Calculated properties

PBE0-D3(BJ)//ωB97X-D3(BJ) run on gas-phase electron-impact dissociative ionization AsH2(SH) + e⁻ → SH⁺ + AsH2 + 2e⁻ (remark: not checked against measurements) finished: thermodynamic threshold (T = 0 K) = 12.93 eV
PBE0-D3(BJ)//ωB97X-D3(BJ) run on gas-phase dissociative electron attachment e⁻ + P(tBu)Cl2 → PCl2⁻ + tBu (remark: not checked against measurements) finished: thermodynamic threshold (T = 0 K) = 1.10 eV
ωB97M-V//ωB97X-D3(BJ) run on fragmentation of a free WS molecule into atomic tungsten and the S⁻ anion upon electron capture (remark: not checked against measurements; includes a large, rough spin-orbit shift; a ground state's spin is unsure) finished: thermodynamic threshold (T = 0 K) = 2.97 eV
r²SCAN-D4//ωB97X-D3(BJ) run on dissociative (e, 2e) ionization of an isolated (CuCl)2 cluster into CuCl⁺ and CuCl (remark: not checked against measurements) finished: thermodynamic threshold (T = 0 K) = 12.21 eV
r²SCAN-D4//ωB97X-D3(BJ) run on gas-phase dissociative ionization e⁻ + RuCp(allyl) → RuCp⁺ + allyl + 2 e⁻ (remark: not checked against measurements) finished: thermodynamic threshold (T = 0 K) = 9.60 eV
PBE0-D3(BJ)//ωB97X-D3(BJ) run on gas-phase dissociative ionization e⁻ + ZrCl(OMe) → Zr(OMe)⁺ + Cl + 2 e⁻ (remark: not checked against measurements; a ground state's spin is unsure) finished: thermodynamic threshold (T = 0 K) = 11.09 eV
PBE0-D3(BJ)//ωB97X-D3(BJ) run on the gas-phase dissociative ionization e⁻ + IrOF → IrO⁺ + F + 2 e⁻ (remark: not checked against measurements) finished: thermodynamic threshold (T = 0 K) = 14.28 eV
r²SCAN-D4//ωB97X-D3(BJ) run on gas-phase ion-pair formation e⁻ + Nb(NtBu)Br2 → Nb(NtBu)Br⁺ + Br⁻ + e⁻ (remark: not checked against measurements) finished: thermodynamic threshold (T = 0 K) = 7.76 eV
CCSD(T)//ωB97X-D3(BJ) run on gas-phase dissociative ionization e⁻ + SiH2Et2 → SiHEt2 + H⁺ + 2 e⁻ (remark: not checked against measurements) finished: thermodynamic threshold (T = 0 K) = 17.57 eV
PBE0-D3(BJ)//ωB97X-D3(BJ) run on gas-phase dissociative electron attachment e⁻ + Ga(allyl)Me2 → GaMe2⁻ + allyl (remark: not checked against measurements) finished: thermodynamic threshold (T = 0 K) = 1.55 eV
B2GP-PLYP-D3(BJ)//ωB97X-D3(BJ) run on gas-phase reaction e + AlClBr2 → AlClBr + Br⁺ + 2e (remark: not checked against measurements) finished: thermodynamic threshold (T = 0 K) = 15.84 eV
B2GP-PLYP-D3(BJ)//ωB97X-D3(BJ) run on gas-phase dissociative electron attachment e⁻ + Mo(NtBu)H2 → MoH2 + NtBu⁻ (remark: not checked against measurements) finished: thermodynamic threshold (T = 0 K) = 4.55 eV
r²SCAN-D4//ωB97X-D3(BJ) run on gas-phase reaction e + MgClI → MgI + Cl⁺ + 2e (remark: not checked against measurements) finished: thermodynamic threshold (T = 0 K) = 17.68 eV
B2GP-PLYP-D3(BJ)//ωB97X-D3(BJ) run on e + SiHF2 → F + SiHF+ + 2e (dissociative ionization, gas phase) (remark: not checked against measurements) finished: thermodynamic threshold (T = 0 K) = 14.57 eV
ωB97M-V//ωB97X-D3(BJ) run on gas-phase RhBr(CO)⁺ production via e⁻ + RhBr(CO)2 → RhBr(CO)⁺ + CO + 2e⁻ (remark: not checked against measurements) finished: thermodynamic threshold (T = 0 K) = 10.57 eV
r²SCAN-D4//ωB97X-D3(BJ) run on gas-phase dissociative electron attachment e⁻ + (CH2SiCl2)2 → C2H3Cl4Si2 (SMILES Cl[Si]1(Cl)[CH][Si](Cl)(Cl)C1) + H⁻, parent molecule: 1,1,3,3-tetrachloro-1,3-disilacyclobutane (remark: not checked against measurements) finished: thermodynamic threshold (T = 0 K) = 3.36 eV
PBE0-D3(BJ)//ωB97X-D3(BJ) run on the gas-phase dissociative electron attachment e⁻ + WO2Br → WO2⁻ + Br (remark: not checked against measurements; includes a large, rough spin-orbit shift) finished: thermodynamic threshold (T = 0 K) = 2.17 eV
CCSD(T)//ωB97X-D3(BJ) run on gas-phase reaction e + CH2FCl → CHFCl + H⁺ + 2e finished: thermodynamic threshold (T = 0 K) = 17.81 eV
r²SCAN-D4//ωB97X-D3(BJ) run on gas-phase dissociative ionization e⁻ + Si(NMe2)3(OiPr) → Si(NMe2)3 + OiPr⁺ (rearranged) + 2 e⁻ (remark: not checked against measurements) finished: thermodynamic threshold (T = 0 K) = 10.58 eV
ωB97M-V//ωB97X-D3(BJ) run on gas-phase dissociative electron attachment e⁻ + GeCl3(NEtMe) → GeCl2(NEtMe)⁻ + Cl (remark: not checked against measurements) finished: thermodynamic threshold (T = 0 K) = 0.71 eV
ωB97M-V//ωB97X-D3(BJ) run on gas-phase reaction e + IrF(NH2) → Ir(NH2) + F⁺ + 2e (remark: not checked against measurements; a ground state's spin is unsure) finished: thermodynamic threshold (T = 0 K) = 22.11 eV
PBE0-D3(BJ)//ωB97X-D3(BJ) run on the gas-phase ion-pair formation e⁻ + CoBr(CO)3 → CoBr(CO)2⁻ + CO⁺ + e⁻ (remark: not checked against measurements; a ground state's spin is unsure) finished: thermodynamic threshold (T = 0 K) = 13.18 eV
B2GP-PLYP-D3(BJ)//ωB97X-D3(BJ) run on reaction BH2(CH=CH2)(g) + e⁻ → BH2(g) + C2H3⁻(g) (remark: not checked against measurements) finished: thermodynamic threshold (T = 0 K) = 4.36 eV
r²SCAN-D4//ωB97X-D3(BJ) run on dissociative electron capture by gaseous GeCl2I2 to give GeClI2⁻ and atomic chlorine (remark: not checked against measurements) finished: thermodynamic threshold (T = 0 K) = -0.19 eV